Simulation summary

Q: What does r²SCAN+rVV10 give for the reaction O-H* + O-SiMe2(NMe2)* → (O)2SiMe2* + HNMe2 (later ligand exchange; following O-H* + SiMe2(NMe2)2 → O-SiMe2(NMe2)* + HNMe2; the grafted Si is bonded to one O of the surface) on OH-terminated amorphous InGaZnO4 (6.9 OH/nm²) (1.16 nm² cell) (remark: this method missed its lab check on barriers; a higher saddle may lie on the way; may be largely strain; one patch of a glass that a learned potential made; the saddle covers only part of the step)?
A: The E_a is 1.15 eV.

Q: What does r²SCAN+rVV10 give for BuNH2 adsorbed on amorphous SiO2 with 4.1 Si-CH3 per nm² (coverage 0.69 per nm², intact) (remark: one small patch, and a learned potential made the glass)?
A: The Q_Bader(adsorbate), net is 0.01 e and the adsorbate-induced shift of the vacuum level is 0.14 eV.

Q: What does vdW-DF2 give for NH(CH3)2 adsorbed on clean Ru(0001) (coverage 0.99 per nm², intact) (remark: the same calculation in r2SCAN+rVV10 missed its lab check)?
A: The E_ad (negative values indicate attraction to the surface) is -1.05 eV.

Q: What does B2GP-PLYP-D3(BJ)//ωB97X-D3(BJ) give for the gas-phase dissociation AuMe(CNMe) → AuMe + CNMe (CNMe: methyl isocyanide) (remark: not checked against measurements)?
A: The bond strength (BDE, 0 K) is 1.89 eV.

Task: estimate the PBE0-D3(BJ)//ωB97X-D3(BJ) result for the gas-phase oxidative addition W(CO)5 + CH3CH2I → W(C2H5)I(CO)5 (remark: the same calculation in ωB97M-V missed its lab check on activation energies; backside and radical paths weren't searched).
Answer: ΔH‡(298 K) relative to separated reactants on the singlet surface 38.8 kJ/mol

Task: estimate the HSE06 on r²SCAN geometries result for an O atom (bonded to 2 In, 1 Ga and 1 Zn at 1.86 to 2.27 Å) in amorphous In-Ga-Zn oxide (In:Ga:Zn = 4:2:3) (defect-free, quenched sample 1) (remark: such values missed their lab check; a learned potential made the glass).
Answer: nuclear quadrupole coupling constant C_Q of ¹⁷O 3.28 MHz

Q: What does a mean-field microkinetic model on RPBE//rev-vdW-DF2 (worse than guessing on published processes) give for thermal ALD of Rh on Rh(111) using RhH(CO)4 and HCOOH (doses: 10 Pa for 2 s then 100 Pa for 10 s, with 5 s purges) (remark: this model missed its lab check; the model has no sink for the precursor's carbon, so any that stays limits growth; unlimited, CVD-like growth from an endless supply of gas)?
A: The net Rh growth per cycle at 100 °C is 3200 atoms/nm², the net Rh growth per cycle at 200 °C is 160000 atoms/nm², the net Rh growth per cycle at 300 °C is 150000 atoms/nm² and the net Rh growth per cycle at 400 °C is 140000 atoms/nm².

Q: What does rev-vdW-DF2 give for the elementary step CH2CNCH* + * → CH2CNC* + H* on Ir(111) (remark: this method missed its lab check)?
A: The E_TS − E_IS, with the adsorbed reactant as initial state is 0.64 eV.

Q: What does RPBE give for F migration by the interstitial mechanism in Nb in Im-3m (path: the lowest for long-range travel) (remark: an unconfirmed saddle; the same calculation in PBEsol missed its lab check)?
A: The lowest eigenvalue of the saddle-point elastic dipole tensor relative to the orientation-averaged ground state (positive for lattice expansion) is 0.3 eV, the second-largest eigenvalue of the migration dipole tensor P_sad − ⟨P_gs⟩, ground state averaged over its orientations, positive sign for dilation is 2.7 eV and the largest principal value of the saddle-point elastic dipole tensor relative to the orientationally averaged ground-state dipole tensor (positive for lattice expansion) is 2.7 eV.

Q: What does B2GP-PLYP-D3(BJ)//ωB97X-D3(BJ) give for the gas-phase dissociative electron attachment e⁻ + HfCl2(OEt) → HfCl2⁻ + OEt (remark: not checked against measurements; a structure keeps a stray imaginary mode)?
A: The thermodynamic threshold energy at 0 K is 4.03 eV.

Task: estimate the LAK on r²SCAN geometries result for an In atom (bonded to 4 O and 1 H; to 5 O without the defect; 2.13 Å from the defect) at interstitial H (charge -1; as H on metal; nearest metals Zn at 1.7 Å, Zn at 1.8 Å, In at 2.1 Å, Zn at 3.1 Å and Zn at 3.7 Å) in amorphous In-Zn-O with In:Zn = 1:2 (remark: such values missed their lab check, which had only other elements; a learned potential made the glass; usually not the lowest form at this charge).
Answer: indium-115 quadrupolar coupling C_Q 247 MHz

Task: estimate the rev-vdW-DF2//r²SCAN+rVV10 result for the reaction Hf(MeCp)2Me(OMe) → C14H19HfO* + H* (by C-H scission; Hf(MeCp)2Me(OMe) = methoxo(methyl)bis(methylcyclopentadienyl)hafnium) at a full inhibitor layer of acetic acid (bound by AcOH → C2H3O2* + ½ H2; 7.4 per nm²), less one molecule per cell, on clean (110) facet of W (1.48 nm² cell) (remark: not checked against measurements; an unconfirmed saddle).
Answer: energy of the transition state with respect to the separated reactants 2.11 eV, barrier height measured from the adsorbed state 2.56 eV and transition-state destabilization by the inhibitor (positive if raised), inhibited minus uninhibited surface at their respective best sites 4.50 eV

Q: What does r²SCAN+rVV10 with HSE06 band edges give for the Ir_Ge defect in alpha-GeTe (remark: spin-orbit coupling matters here, and is left out; less sure for a partly filled d or f shell; this method missed its lab check)?
A: The ε(+/3-) − E_v is 0.32 eV and the E_c − ε(+/3-) is 0.40 eV.

Q: What does ωB97M-V/SMD//B3LYP-D4 with no outer waters give for [PtCl3(OH)3]2- (solvent: water) (octahedral, singlet)?
A: The ε_HOMO is -9.406 eV, the E_LUMO (possibly a diffuse state) is 0.199 eV, the solvation free energy (continuum model) is -782.0 kJ/mol and the dipole moment μ about the centre of mass is 3.44 D.

Task: estimate the PBEsol on HSE06 geometries result for a Ga vacancy with added H (charge 0; 2.8 Å into the amorphous InGaZnO4 from the interface; nearest its centre are H at 0.6 Å, O at 1.4 Å and O at 1.9 Å) in a stack of amorphous SiO2 on amorphous InGaZnO4 (remark: atoms' shifts narrowly missed their lab check; one small model of the interface; includes a wider rearrangement of the stack).
Answer: defect-induced initial-state O 1s binding-energy shift for one atom 3.5 Å from the defect center (2nd highest value among 3 site types at that distance) -0.15 eV, defect-induced initial-state O 1s binding-energy shift for one atom 3.5 Å from the defect center (highest value among 3 site types at that distance) 0.07 eV, defect-induced initial-state O 1s binding-energy shift for one atom 3.6 Å from the defect center (lower-valued of 2 site types at that distance) -0.35 eV, defect-induced initial-state O 1s binding-energy shift for one atom 3.6 Å from the defect center (higher-valued of 2 site types at that distance) 0.23 eV, defect-induced initial-state Ga 2p core-level shift for one atom 3.7 Å from the defect center 0.04 eV and defect-induced initial-state O 1s core-level shift for one atom 3.8 Å from the defect center 0.04 eV

Q: What does r²SCAN+rVV10 give for a Cl atom (bonded to Mo) of intact adsorbed MoO2Cl2 on bare monoclinic HfO2(001) (coverage 0.95 per nm²) (remark: the surface is metastable, as it has a lower form; partly dissociated, with a bond stretched by over 18%; at best metastable, as a reacted form is lower; a bond of the surface opens)?
A: The Cl–Mo bond length is 2.28 Å and the vertical distance above the highest heavy atom of the adsorbate-free surface is 2.9 Å.

Q: What does r²SCAN+rVV10 with HSE06 band edges give for the B_Sb defect in rhombohedral Sb2Te3 in #166 (with the pure elements as reservoirs) (remark: an unsure finite-size correction; not checked against measurements)?
A: The E_form (E_F at midgap) is 1.88 eV and the ground-state defect charge for E_F − E_V = E_g/2 is 0.00 e.

Task: estimate the HSE06 (partly with r²SCAN force constants) + T-matrix and Boltzmann transport result for the Mg_Ga defect in β-Ga2O3 (octahedral Ga site, charge -1, no free-carrier scattering, 1e20 defects/cm³, 300 K, relaxation-time approximation) (remark: the same calculation in r2SCAN missed its lab check on dopants that give free carriers; the defect's scattering is probably a little low).
Answer: frequency below which phonons carry 50% of the heat 2.2 THz and phonon mean free path Λ corresponding to a normalized cumulative thermal conductivity of 50% 76 nm

Task: estimate the DD-RSH-CAM result for the Si_i defect in wurtzite BeO in #186.
Answer: distance between Si and its nearest neighbor Be in the -4 charge state 1.98 Å

Task: estimate the harmonic transition-state theory on rev-vdW-DF2 result for SiH3CH3* dissociation into SiH2CH3* + H* on ScSi(010) (Sc/Si termination, c < a < b setting) (remark: this method missed its lab check on barriers; the program warned about an electronic state).
Answer: log10 of the site-normalized backward rate constant in s⁻¹ at unit coverages, 300 °C 9.8

Q: What does r²SCAN+rVV10 give for ZnMe2 adsorbed on hydroxylated bixbyite In2O3(111), with 3.4 bridging OH per nm² (coverage 0.56 per nm², reacted: split into ZnCH3 (on O) and CH3 (on O), 1 Zn-C bond opened) (remark: not checked against measurements; electrons probably enter the slab's conduction band, so it's sensitive to the cell and method; other products may be lower)?
A: The reactive chemisorption energy, gas-phase reference (negative = exothermic) is -1.19 eV.

Q: What does harmonic transition-state theory on rev-vdW-DF2 give for CH3C(C)NC(ads) → CH3CC(ads) + CN(ads) on Ni(111) (remark: this method missed its lab check on barriers)?
A: The log₁₀ of the forward rate constant k_f (s⁻¹) at 200 °C is 2.1, the log₁₀ of the forward rate constant k_f (s⁻¹) at 300 °C is 4.1, the log₁₀ of the forward rate constant k_f (s⁻¹) at 400 °C is 5.5 and the log10 of the site-normalized backward rate constant in s⁻¹ at unit coverages, 300 °C is 3.8.

Q: What does HSE give for polar orthorhombic (Pca21) Hf0.75Zr0.25O2 with uncompensated vacancies on 3.12% of the O sites (stress-free, one quasi-random Hf24Zr8O62 cell) (remark: not checked against measurements)?
A: The a is 5.249 Å, the b-axis length is 5.040 Å and the lattice constant c is 5.052 Å.

Task: estimate the r²SCAN result for CoSi2 in #225 (fluorite-type structure, in uniaxial strain normal to (100), lateral lattice held) (remark: run without spin, though a magnetic state lies lower at the highest stress).
Answer: true stress σ at a tensile strain of 18% 27.0 GPa, true stress σ at a tensile strain of 21% 28.9 GPa and true stress σ at a tensile strain of 24% 30.5 GPa